Relaxed structures from a DFT study of interstitial H near the interface of HfO2/SiO2 on Si(110)

They can include metastable forms and reference structures, such as a clean host or a free molecule. Learned potentials proposed many of the starting structures, and made any amorphous part.

A periodic cell (H5Hf34O130Si122, charge +1), relaxed in r2SCAN:
291
Lattice="10.8885 0 0 0 11.549 0 -0.6497 0.8591 35.8661" pbc="T T T"
Si 2.4 5.868 0.148
Si 8.015 6.016 0.239
Si 6.707 7.993 0.236
Si 2.541 9.883 0.236
Si 6.756 3.978 0.321
Si 1.181 7.926 0.301
Si 7.903 10.052 0.325
Si 1.228 0.245 0.544
Si 6.498 0.392 0.512
Si 8.099 2.067 0.497
Si 2.581 2.152 0.455
Si 1.104 3.959 0.515
Si 3.928 5.986 2.062
Si 9.336 6.002 2.234
Si 5.304 7.932 2.162
Si 3.886 9.825 2.209
Si 5.356 4.091 2.255
Si 10.725 7.936 2.266
Si 9.331 9.872 2.254
Si 5.181 0.229 2.39
Si 10.762 0.193 2.436
Si 9.436 2.122 2.399
Si 3.934 2.204 2.36
Si 10.693 4.079 2.423
Si 2.594 6.015 4.095
Si 6.62 7.921 4.139
Si 6.645 0.213 4.228
Si 7.991 2.145 4.244
Si 6.666 4.098 4.208
Si 8.01 6.023 4.167
Si 1.191 7.921 4.193
Si 2.567 9.825 4.182
Si 7.997 9.834 4.196
Si 1.247 0.215 4.289
Si 2.545 2.185 4.252
Si 1.212 4.117 4.28
Si 5.287 0.233 6.135
Si 3.94 2.167 6.141
Si 5.29 4.093 6.118
Si 3.92 6.011 6.075
Si 9.367 6.021 6.086
Si 5.278 7.929 6.072
Si 10.746 7.929 6.136
Si 9.361 9.847 6.132
Si 3.938 9.85 6.109
Si 10.733 0.222 6.154
Si 9.377 2.16 6.168
Si 10.727 4.1 6.192
Si 1.242 0.225 8.029
Si 6.638 4.087 8.049
Si 7.976 6.03 7.964
Si 1.245 7.942 8.046
Si 6.61 7.938 8.002
Si 6.631 0.257 8.062
Si 2.586 2.163 8.066
Si 8.009 2.172 8.097
Si 1.228 4.083 8.107
Si 2.592 6 8.052
Si 2.608 9.855 8.061
Si 7.977 9.856 8.057
Si 9.415 6.055 9.791
Si 5.279 7.904 9.947
Si -0.174 11.77 9.872
Si 5.276 0.259 9.988
Si 9.408 2.153 10.018
Si 5.323 4.057 10.011
Si 10.705 4.121 10.002
Si 3.93 5.964 10.019
Si -0.12 7.968 9.954
Si 3.953 9.871 10.026
Si 9.361 9.858 9.966
Si 3.859 2.196 10.053
Si 8.153 5.989 11.711
Si 6.888 4.037 11.813
Si 6.728 7.88 11.788
Si 1.308 8.009 11.844
Si 1.116 11.817 11.778
Si 2.308 2.304 11.906
Si 8.028 9.824 11.921
Si 6.676 11.801 11.871
Si 8.139 2.068 12.011
Si 2.57 6.053 11.979
Si 2.59 9.965 11.966
Si 0.881 4.342 12.135
Si 9.826 5.768 13.316
Si 5.422 4.189 13.543
Si 5.151 0.501 13.611
Si 3.856 2.45 13.608
Si 5.397 8.028 13.681
Si -0.139 11.535 13.718
Si 4.069 6.057 13.808
Si 0.041 7.772 13.771
Si 9.434 9.559 13.825
Si 4.134 9.977 13.782
Si 9.207 1.736 14.144
H 1.303 2.46 14.421
Si 0.1 3.304 14.42
H 9.211 5.082 14.485
O 1.213 11.588 14.706
H 5.808 0.866 14.877
O 6.373 8.26 14.973
O 3.407 2.826 15.176
O 5.703 4.066 15.206
O 0.845 7.848 15.215
O 3.526 5.518 15.301
O 8.752 9.254 15.292
O 8.205 1.424 15.418
O 3.908 9.735 15.402
O 0.259 4.255 15.743
Si 4.188 4.106 15.885
Si 7.264 9.182 15.955
O 6.823 10.748 16.051
Si 1.211 11.46 16.311
Si 7.578 0.523 16.648
O 0.364 10.113 16.603
Si 0.926 8.59 16.653
O 0.51 1.19 16.942
Si 3.463 9.904 16.931
O 2.67 11.321 16.974
O 2.451 8.654 17.188
Si -0.165 4.494 17.28
O 9.368 5.373 17.367
O 7.175 8.482 17.382
O 6.504 1.364 17.54
O 4.119 3.994 17.465
O 8.762 11.581 17.633
O 0.011 7.888 17.746
O 10.374 3.131 18.061
O 1.03 5.23 18.073
O 4.546 9.925 18.129
Si 0.478 1.908 18.386
Si 8.611 5.75 18.728
O 7.024 5.882 18.653
O 1.932 2.316 18.982
Si 6.501 1.782 19.125
O 8.969 7.32 19.179
Hf 6.833 7.928 19.227
O 7.287 3.156 19.334
Si 10.481 7.951 19.293
Hf 3.657 3.713 19.369
Hf 9.12 11.093 19.507
O -0.088 0.953 19.598
Si 1.233 5.501 19.683
O 4.756 7.894 19.679
Si 4.23 9.478 19.685
O 4.991 2.04 19.757
O 2.82 5.558 19.887
O 7.72 9.604 19.908
O 7.26 0.598 19.982
O 10.39 9.413 19.978
O 8.987 4.972 20.098
O 0.553 6.929 20.09
O 2.732 9.803 20.136
O 0.564 4.3 20.525
O 5.014 4.77 20.521
Hf 6.987 4.533 20.741
O 5.246 10.103 20.77
O 6.696 6.712 21.027
Hf 1.6 1.46 21.075
O 2.986 2.948 21.139
Hf 4.475 6.633 21.446
O 9.041 11.281 21.534
Hf 6.917 10.771 21.644
O 3.164 12.027 21.79
Hf 4.575 2.1 22.002
Hf 10.078 4.658 21.957
O 3.076 7.961 22.026
O 0.714 11.196 21.996
O 6.385 3.041 22.062
O 9.532 7.434 22.106
Hf 2.477 9.994 22.154
Hf 9.989 9.424 22.254
O 8.055 5.016 22.543
O 7.794 9.208 22.625
O 5.637 12.002 22.638
O 9.44 2.874 22.712
O 1.01 2.153 22.829
O 3.388 5.568 22.813
Hf 7.724 7.118 22.835
O 0.513 5.538 23.014
O 0.938 8.777 22.961
O 5.595 7.397 23.114
Hf 10.134 0.875 23.242
Hf 1.771 6.974 23.474
O 3.747 2.887 23.733
Hf 7.566 2.902 23.762
O 3.768 10.016 23.768
O 8.209 0.956 23.864
O 9.795 10.491 23.907
O 5.972 4.674 24.455
Hf 4.007 4.832 24.554
Hf 4.869 8.491 24.637
O 6.273 10.123 24.63
Hf 4.953 11.674 24.592
O 6.042 1.867 24.803
Hf 1.894 2.297 24.752
O 8.332 6.714 24.764
O 3.324 7.117 24.846
O 0.172 1.157 25.018
O 3.112 0.769 25.263
O 2.071 4.278 25.282
O 0.679 6.812 25.371
Hf 8.262 10.536 25.412
O 7.951 3.51 25.657
Hf 7.144 5.439 26.029
O 5.859 7.08 26.006
O 9.691 9.209 26.005
Hf 9.788 7.333 26.135
O 8.859 12.036 26.479
O 4.504 9.237 26.61
O 5.252 11.805 26.646
O 3.885 5.415 26.66
Hf 6.437 2.336 26.751
Hf 1.74 5.68 26.818
O 1.584 2.05 26.892
O 7.36 9.838 27.079
Hf -0.122 12.073 27.056
O 4.39 2.568 27.181
O 8.567 6.139 27.346
Hf 3.241 0.796 27.42
O 6.226 4.268 27.417
O 1.729 10.84 27.38
Hf 4.456 7.338 27.473
O 0.13 4.668 27.572
O 2.443 7.55 27.618
Hf 5.721 10.208 27.937
O -0.128 7.412 27.995
Hf 1.114 9.045 28.269
Hf 4.385 4.177 28.424
O 6.791 1.633 28.533
O -0.445 1.756 28.495
O 2.446 4.561 28.485
O 10.371 10.456 28.461
Hf 1.025 3.045 28.706
O 5.355 8.5 28.949
Hf 9.763 5.672 28.989
O 4.897 6.055 29.038
O 4.283 11.437 29.025
O 2.627 1.84 29.266
O 8.244 4.625 29.742
O 8.015 11.286 29.661
Si 9.484 10.628 29.817
Si 7.294 1.155 29.979
O 0.185 4.339 30.138
O 1.73 8.986 30.081
O 4.685 3.293 30.311
O 9.182 9.146 30.282
Hf 4.097 1.143 30.595
O 8.333 2.189 30.631
Hf 5.353 7.213 30.645
O 9.747 6.733 30.665
O 6.02 0.91 30.936
O -0.495 11.456 30.862
Si 8.165 3.738 31.082
O 7.221 7.519 31.063
Si 8.781 7.897 31.197
O 3.989 8.402 31.378
Si 2.394 8.485 31.488
O 0.424 2.297 31.625
Si 0.047 3.884 31.705
Si 5.186 4.043 31.711
O 4.817 5.589 31.719
O 6.782 3.894 31.897
O 1.799 7.026 31.875
Si -0.235 0.881 32.108
O 9.387 4.068 32.123
O 3.269 11.766 32.113
O 1.098 4.648 32.667
O 9.015 8.375 32.729
O 1.987 9.487 32.682
O 4.41 3.091 32.802
O 9.271 1.114 32.913
Si 2.262 11.015 33.128
O 0.834 11.761 33.105
Si 1.291 6.194 33.152
O -0.17 6.644 33.654
Si 9.588 7.704 34.057
Si 4.343 3.061 34.428
O 2.281 6.415 34.446
Si 8.961 1.171 34.485
O 2.747 10.956 34.691
O 8.418 6.907 34.844
O 8.133 2.51 34.9
O 2.801 3.076 34.913
O 5.103 4.415 34.932
H 5.144 8.835 34.919
O 8.19 11.347 34.897
O 5.026 1.697 34.996
O 10.251 8.853 34.992
O -0.511 1.298 35.218
H -0.5 4.639 35.251

A periodic cell (H5Hf34O130Si122, charge +1), relaxed in r2SCAN:
291
Lattice="10.8885 0 0 0 11.549 0 -0.6497 0.8591 35.8661" pbc="T T T"
Si 2.395 5.855 0.157
Si 6.701 7.975 0.242
Si 2.54 9.868 0.24
Si 6.753 3.962 0.324
Si 8.013 6.001 0.25
Si 1.177 7.913 0.308
Si 7.896 10.035 0.323
Si 2.577 2.138 0.449
Si 1.224 0.229 0.546
Si 6.491 0.375 0.513
Si 8.094 2.05 0.499
Si 1.098 3.944 0.519
Si 3.92 5.966 2.068
Si 5.298 7.911 2.169
Si 3.881 9.805 2.215
Si 5.349 4.073 2.255
Si 9.327 5.982 2.253
Si 10.717 7.917 2.271
Si 9.322 9.854 2.255
Si 5.174 0.21 2.393
Si 10.756 0.173 2.438
Si 9.428 2.101 2.402
Si 3.926 2.185 2.356
Si 10.686 4.059 2.429
Si 2.583 5.991 4.1
Si 6.61 7.898 4.147
Si 6.633 0.19 4.235
Si 7.978 2.124 4.245
Si 2.535 2.163 4.247
Si 6.655 4.077 4.211
Si 8.002 6.001 4.194
Si 1.181 7.897 4.198
Si 2.559 9.8 4.189
Si 7.986 9.812 4.198
Si 1.239 0.191 4.291
Si 1.199 4.094 4.29
Si 5.272 0.205 6.144
Si 10.715 0.2 6.149
Si 3.929 2.143 6.136
Si 5.279 4.071 6.12
Si 3.906 5.987 6.081
Si 9.352 5.996 6.128
Si 5.272 7.899 6.084
Si 10.734 7.902 6.141
Si 3.926 9.82 6.12
Si 9.351 9.818 6.134
Si 9.36 2.136 6.167
Si 10.715 4.076 6.206
Si 1.218 0.201 8.023
Si 2.564 2.139 8.05
Si 6.633 4.062 8.048
Si 7.981 5.996 8.035
Si 6.601 7.9 8.017
Si 6.624 0.213 8.068
Si 7.993 2.139 8.096
Si 1.204 4.061 8.127
Si 2.572 5.976 8.056
Si 1.22 7.913 8.056
Si 2.578 9.831 8.063
Si 7.967 9.818 8.057
Si 9.402 6.01 9.906
Si 5.248 7.9 9.947
Si 10.686 11.738 9.862
Si 3.893 2.148 9.994
Si 9.394 2.134 10.01
Si 5.303 4.045 9.993
Si 3.912 5.948 10.021
Si -0.146 7.931 9.965
Si 3.905 9.837 10.034
Si 9.341 9.827 9.972
Si 5.267 11.76 9.993
Si -0.175 4.086 10.055
Si 2.31 2.185 11.783
Si 6.851 4.035 11.799
Si 8.094 6.009 11.814
Si 6.712 7.894 11.771
Si 1.101 11.728 11.755
Si 1.231 7.886 11.878
Si 6.677 11.777 11.873
Si 8.107 2.072 11.987
Si 2.533 5.959 11.974
Si 8.05 9.835 11.956
Si 2.52 9.856 11.979
Si 1.002 4.099 12.124
Si 3.877 2.332 13.412
Si 5.349 4.135 13.508
Si 5.165 0.434 13.642
Si 5.402 8.036 13.668
Si -0.13 11.746 13.72
Si 9.279 6.023 13.831
Si 4.059 6.056 13.78
Si -0.062 7.798 13.802
Si 4.084 9.93 13.771
Si 9.507 9.707 13.87
Si 9.204 1.915 14.124
Si 10.424 4.006 14.165
O 1.243 0.395 14.696
H 5.781 0.82 14.916
H 8.281 6.24 14.917
O 6.377 8.335 14.951
O 3.243 2.837 15.089
O 5.576 3.912 15.188
O 0.871 7.793 15.193
H 2.303 2.702 15.29
O 3.501 5.536 15.301
O 8.768 9.344 15.306
O 8.221 1.499 15.406
O 3.866 9.692 15.396
O 0.302 4.178 15.666
Si 4.13 4.152 15.894
Si 7.277 9.24 15.941
O 6.836 10.804 16.07
O 0.439 10.148 16.348
Si 1.249 11.536 16.256
Si 7.604 0.587 16.631
Si 0.932 8.618 16.576
Si 3.452 9.917 16.925
O 2.704 11.362 16.925
O 0.519 1.165 17.024
Si -0.125 4.496 17.203
O 2.416 8.692 17.219
O 9.408 5.382 17.329
O 3.993 3.917 17.437
O 7.176 8.511 17.358
O 6.514 1.408 17.53
O 8.783 11.646 17.631
O -0.064 8.033 17.672
O 10.411 3.167 18.044
O 1.067 5.259 17.986
O 4.536 9.942 18.121
Si 0.469 1.93 18.431
O 7.05 5.889 18.611
Si 8.64 5.755 18.691
O 1.933 2.314 19.021
Si 6.505 1.8 19.119
O 8.983 7.329 19.15
Hf 6.852 7.936 19.195
Si 10.477 8.01 19.234
O 7.301 3.167 19.331
Hf 3.647 3.718 19.406
Hf 9.105 11.13 19.504
Si 1.254 5.554 19.6
O -0.118 1.007 19.652
O 4.777 7.911 19.668
Si 4.234 9.489 19.678
O 4.997 2.06 19.757
O 2.839 5.583 19.835
O 7.713 9.621 19.887
O 7.252 0.61 19.977
O 0.595 6.996 19.977
O 10.379 9.451 19.961
O 8.998 4.984 20.07
O 2.737 9.815 20.135
O 0.579 4.374 20.465
O 5.028 4.788 20.505
Hf 7.006 4.549 20.728
O 5.238 10.12 20.774
O 6.719 6.72 21.005
Hf 1.615 1.452 21.093
O 2.998 2.963 21.159
Hf 4.504 6.652 21.442
O 9.038 11.294 21.535
Hf 6.92 10.766 21.637
O 3.187 12.033 21.804
Hf 10.104 4.665 21.922
Hf 4.597 2.109 22.018
O 3.098 7.971 22.019
O 0.73 11.2 21.993
O 6.398 3.061 22.056
O 9.56 7.442 22.079
Hf 10.006 9.434 22.235
Hf 2.5 9.997 22.156
O 8.085 5.027 22.523
O 7.812 9.206 22.6
O 5.663 12.013 22.639
O 9.457 2.88 22.681
O 1.024 2.165 22.833
O 3.413 5.576 22.799
Hf 7.753 7.124 22.816
O 0.534 5.544 22.988
O 0.956 8.781 22.951
O 5.622 7.409 23.1
Hf 10.143 0.884 23.242
Hf 1.789 6.978 23.463
O 3.763 2.897 23.737
Hf 7.588 2.918 23.753
O 3.795 10.02 23.769
O 8.236 0.981 23.882
O 9.8 10.493 23.893
O 5.99 4.689 24.442
Hf 4.024 4.846 24.55
Hf 4.897 8.495 24.634
O 6.305 10.127 24.619
Hf 4.981 11.678 24.596
O 6.055 1.883 24.792
Hf 1.914 2.3 24.76
O 8.351 6.735 24.751
O 3.349 7.123 24.83
O 0.191 1.155 25.016
O 3.139 0.772 25.264
O 2.087 4.284 25.277
O 0.698 6.811 25.357
Hf 8.289 10.533 25.419
O 7.971 3.524 25.646
Hf 7.163 5.45 26.018
O 5.874 7.086 26
O 9.737 9.222 26.009
Hf 9.812 7.341 26.125
O 8.877 12.033 26.486
O 4.53 9.245 26.606
O 5.291 11.812 26.646
Hf 6.455 2.346 26.743
O 3.898 5.423 26.655
Hf 1.751 5.682 26.819
O 1.604 2.05 26.892
O 7.382 9.815 27.072
Hf -0.1 12.07 27.057
O 4.407 2.57 27.178
O 8.588 6.146 27.332
Hf 3.263 0.798 27.422
O 6.238 4.281 27.4
O 1.747 10.843 27.381
Hf 4.471 7.344 27.471
O 0.146 4.663 27.569
O 2.461 7.556 27.608
Hf 5.749 10.207 27.938
O -0.102 7.402 27.982
Hf 1.127 9.046 28.266
Hf 4.403 4.18 28.421
O 6.809 1.667 28.532
O -0.425 1.754 28.495
O 2.464 4.559 28.481
O -0.504 10.451 28.465
Hf 1.042 3.045 28.711
O 5.368 8.504 28.949
Hf 9.776 5.67 28.983
O 4.909 6.058 29.034
O 4.306 11.44 29.021
O 2.643 1.834 29.265
O 8.022 11.296 29.632
O 8.256 4.623 29.733
Si 9.486 10.628 29.814
Si 7.308 1.165 29.972
O 0.197 4.342 30.135
O 1.735 8.977 30.078
O 4.694 3.293 30.307
O 9.163 9.154 30.286
Hf 4.111 1.142 30.6
O 8.349 2.19 30.633
O 9.756 6.742 30.649
Hf 5.356 7.21 30.648
O 6.036 0.912 30.929
O -0.497 11.455 30.863
Si 8.175 3.741 31.078
O 7.225 7.504 31.061
Si 8.782 7.894 31.197
O 3.991 8.399 31.376
Si 2.396 8.481 31.49
O 0.423 2.297 31.616
Si 0.055 3.885 31.704
Si 5.192 4.039 31.711
O 4.818 5.584 31.717
O 6.79 3.897 31.888
O 1.801 7.024 31.881
Si -0.234 0.881 32.108
O 9.394 4.078 32.117
O 3.281 11.761 32.114
O 1.108 4.644 32.665
O 9.014 8.36 32.731
O 1.987 9.489 32.676
O 4.419 3.08 32.797
O 9.273 1.109 32.914
Si 2.268 11.014 33.129
O 0.844 11.767 33.098
Si 1.293 6.189 33.158
O -0.173 6.631 33.65
Si 9.588 7.692 34.063
Si 4.343 3.049 34.427
Si 8.956 1.155 34.487
O 2.278 6.409 34.453
O 2.745 10.947 34.692
O 8.13 2.494 34.902
O 2.798 3.064 34.904
O 5.103 4.403 34.929
O 8.421 6.898 34.856
H 5.138 8.811 34.925
O 8.18 11.331 34.891
O 5.021 1.684 34.995
O -0.633 8.843 34.989
O -0.516 1.271 35.219
H -0.506 4.628 35.254

A periodic cell (H5Hf34O130Si122, charge -1), relaxed in r2SCAN:
291
Lattice="10.8885 0 0 0 11.549 0 -0.6497 0.8591 35.8661" pbc="T T T"
Si 2.416 5.858 0.165
Si 2.555 9.868 0.249
Si 6.768 3.962 0.333
Si 8.031 5.999 0.27
Si 1.191 7.913 0.315
Si 6.726 7.978 0.251
Si 7.922 10.038 0.335
Si 1.24 0.234 0.549
Si 6.513 0.377 0.515
Si 2.599 2.139 0.464
Si 8.115 2.053 0.502
Si 1.12 3.947 0.528
Si 3.941 5.971 2.073
Si 5.321 7.917 2.175
Si 3.901 9.809 2.219
Si 5.369 4.076 2.262
Si 9.348 5.984 2.265
Si 10.738 7.92 2.279
Si 9.344 9.858 2.265
Si 5.198 0.214 2.394
Si 10.779 0.178 2.442
Si 9.448 2.107 2.403
Si 3.948 2.188 2.368
Si 10.71 4.063 2.436
Si 2.609 5.997 4.11
Si 6.656 0.197 4.238
Si 8.003 2.131 4.248
Si 6.675 4.083 4.219
Si 8.024 6.006 4.205
Si 1.205 7.901 4.206
Si 6.633 7.904 4.155
Si 2.585 9.805 4.196
Si 8.012 9.819 4.21
Si 1.264 0.198 4.297
Si 2.562 2.17 4.263
Si 1.222 4.1 4.3
Si 5.299 0.214 6.148
Si 5.307 4.078 6.134
Si 3.934 5.994 6.092
Si 9.377 6.002 6.137
Si 5.303 7.907 6.095
Si 3.954 9.827 6.125
Si 9.382 9.828 6.142
Si 10.743 0.212 6.157
Si 9.385 2.147 6.169
Si 3.952 2.152 6.157
Si 10.744 4.084 6.218
Si 10.76 7.907 6.151
Si 1.246 0.214 8.032
Si 6.642 7.915 8.025
Si 6.653 0.224 8.066
Si 8.028 2.146 8.101
Si 2.591 2.155 8.077
Si 1.223 4.074 8.148
Si 6.665 4.068 8.061
Si 2.602 5.982 8.068
Si 8.016 6.003 8.051
Si 1.247 7.92 8.067
Si 2.598 9.842 8.061
Si 8.006 9.834 8.067
Si 9.443 6.011 9.92
Si 5.267 7.926 9.936
Si -0.17 11.76 9.875
Si 9.416 2.149 10.019
Si 3.918 2.156 10.024
Si 5.34 4.046 10.01
Si 3.961 5.963 10.022
Si -0.113 7.938 9.982
Si 9.379 9.841 9.986
Si 3.925 9.859 10.026
Si 5.296 11.774 9.986
Si -0.12 4.091 10.102
Si 6.722 0.315 11.837
Si 6.889 4.065 11.811
Si 8.089 6.056 11.795
Si 6.713 7.933 11.768
Si 1.135 11.772 11.773
Si 2.398 2.208 11.857
Si 1.28 7.892 11.891
Si 8.038 9.88 11.94
Si 2.601 5.965 11.973
Si 2.542 9.883 11.977
Si 8.217 2.163 12.053
Si 1.088 4.125 12.161
H 9.673 3.36 12.526
Si 5.407 4.104 13.539
Si 5.204 0.447 13.601
Si 3.868 2.342 13.608
Si 5.389 8 13.673
Si -0.148 11.764 13.712
Si 4.096 6.007 13.8
Si 9.298 6 13.776
Si -0.072 7.789 13.785
Si 9.504 9.715 13.84
Si 4.134 9.941 13.753
Si 10.386 3.944 14.025
Si 9.143 1.905 14.226
O 1.227 11.881 14.696
H 5.938 0.722 14.842
H 8.332 6.232 14.889
O 6.361 8.268 14.977
O 3.317 2.78 15.143
O 5.661 3.965 15.219
O 0.839 7.781 15.199
O 3.528 5.485 15.301
O 8.735 9.374 15.28
O 3.865 9.734 15.385
O 8.241 1.342 15.518
O 0.201 4.243 15.602
Si 4.128 4.039 15.845
Si 7.269 9.179 15.936
O 6.751 10.703 16.175
Si 1.232 11.521 16.254
O 0.425 10.125 16.386
Si 0.929 8.601 16.575
Si 7.553 0.473 16.692
Si 3.442 9.915 16.907
O 2.673 11.346 16.966
O 0.445 1.089 17.058
Si -0.148 4.488 17.134
O 2.425 8.67 17.199
O 4.063 3.921 17.444
O 9.392 5.384 17.355
O 7.223 8.43 17.361
O 6.487 1.329 17.591
O -0.04 8.008 17.705
O 8.72 11.515 17.708
O 10.399 3.166 18.017
O 1.041 5.226 17.985
O 4.524 9.918 18.122
Si 0.441 1.927 18.409
Si 8.643 5.731 18.713
O 7.047 5.845 18.673
O 1.914 2.298 19.011
Si 6.497 1.756 19.155
O 8.978 7.306 19.186
Hf 6.852 7.909 19.183
Hf 3.637 3.697 19.34
Si 10.479 7.975 19.252
O 7.295 3.123 19.366
Hf 9.127 11.101 19.547
Si 1.231 5.506 19.587
O -0.148 1.031 19.674
O 4.768 7.886 19.671
Si 4.213 9.462 19.665
O 4.985 2.028 19.785
O 2.818 5.548 19.836
O 7.694 9.584 19.938
O 7.249 0.584 20.039
O 0.572 6.943 20.009
O 10.373 9.41 20.005
O 8.993 4.958 20.1
O 2.711 9.772 20.127
O 0.569 4.328 20.48
O 5.01 4.76 20.504
Hf 6.99 4.531 20.726
O 5.194 10.097 20.786
O 6.691 6.698 21.032
Hf 1.595 1.468 21.071
O 2.979 2.95 21.148
Hf 4.482 6.618 21.414
Hf 6.891 10.725 21.638
O 9.02 11.255 21.586
O 3.158 12.018 21.787
Hf 10.091 4.631 21.924
Hf 4.574 2.089 21.977
O 3.079 7.944 22.023
O 0.712 11.189 21.997
O 6.373 3.045 22.074
O 9.535 7.417 22.111
Hf 2.475 9.985 22.132
Hf 9.981 9.404 22.263
O 8.067 4.995 22.539
O 5.638 11.995 22.639
O 9.43 2.845 22.686
O 7.796 9.186 22.662
O 1 2.157 22.835
O 3.393 5.555 22.799
Hf 7.723 7.094 22.825
O 0.513 5.524 22.997
O 0.94 8.763 22.954
O 5.592 7.385 23.112
Hf 10.131 0.858 23.234
Hf 1.775 6.959 23.45
O 3.743 2.875 23.735
Hf 7.569 2.89 23.75
O 3.765 10.007 23.761
O 8.221 0.95 23.904
O 9.814 10.479 23.927
O 5.97 4.67 24.456
Hf 4.004 4.814 24.534
Hf 4.858 8.48 24.618
O 6.263 10.119 24.63
Hf 4.944 11.669 24.577
Hf 1.891 2.289 24.743
O 6.038 1.861 24.804
O 8.331 6.686 24.763
O 3.317 7.106 24.841
O 0.172 1.148 25.019
O 3.105 0.758 25.261
O 2.067 4.269 25.274
O 0.676 6.797 25.365
Hf 8.26 10.534 25.395
O 7.947 3.501 25.653
Hf 7.138 5.429 26.023
O 5.86 7.075 26.003
O 9.665 9.183 26.005
Hf 9.784 7.311 26.127
O 8.864 12.016 26.488
O 4.493 9.224 26.601
O 5.238 11.797 26.64
Hf 6.437 2.326 26.744
O 3.886 5.401 26.652
Hf 1.741 5.669 26.803
O 1.587 2.046 26.892
Hf -0.121 12.065 27.05
O 7.351 9.846 27.073
O 4.39 2.557 27.186
O 8.563 6.126 27.347
Hf 3.239 0.789 27.414
O 6.228 4.255 27.419
O 1.728 10.829 27.376
Hf 4.454 7.327 27.46
O 0.131 4.662 27.567
O 2.439 7.537 27.609
Hf 5.708 10.2 27.92
O -0.134 7.405 27.994
Hf 1.112 9.031 28.264
Hf 4.386 4.17 28.421
O 6.801 1.606 28.52
O -0.445 1.751 28.489
O 2.446 4.552 28.481
O -0.514 10.444 28.461
Hf 1.027 3.037 28.705
O 5.349 8.49 28.939
Hf 9.765 5.666 28.986
O 4.898 6.048 29.03
O 4.28 11.43 29.023
O 2.624 1.832 29.269
O 8.246 4.616 29.737
O 8.029 11.274 29.673
Si 9.5 10.622 29.824
Si 7.3 1.141 29.972
O 0.186 4.335 30.134
O 1.733 8.969 30.073
O 4.688 3.286 30.308
O 9.211 9.144 30.307
Hf 4.098 1.136 30.596
O 8.334 2.182 30.622
Hf 5.356 7.207 30.635
O 9.744 6.724 30.663
O 6.024 0.901 30.925
O -0.475 11.46 30.856
O 7.224 7.525 31.042
Si 8.169 3.729 31.078
Si 8.785 7.89 31.207
O 3.991 8.393 31.368
Si 2.395 8.473 31.485
O 0.43 2.295 31.617
Si 0.053 3.88 31.703
Si 5.189 4.033 31.713
O 4.825 5.581 31.709
O 6.786 3.886 31.89
O 1.804 7.015 31.874
Si -0.224 0.878 32.111
O 9.391 4.06 32.115
O 3.283 11.75 32.11
O 1.108 4.641 32.658
O 8.999 8.349 32.743
O 1.99 9.482 32.67
O 4.416 3.081 32.8
O 9.282 1.104 32.911
Si 2.274 11.004 33.134
O 0.852 11.76 33.095
Si 1.295 6.187 33.159
O -0.175 6.628 33.631
Si 9.594 7.687 34.073
Si 4.36 3.05 34.436
O 2.282 6.412 34.445
Si 8.976 1.158 34.492
O 2.756 10.938 34.689
O 8.148 2.497 34.897
O 2.816 3.064 34.912
O 5.126 4.404 34.923
O 8.436 6.887 34.867
H 5.176 8.813 34.923
O 8.206 11.333 34.895
O 5.046 1.683 34.987
O -0.612 8.838 34.982
O -0.487 1.283 35.204
H -0.47 4.631 35.251
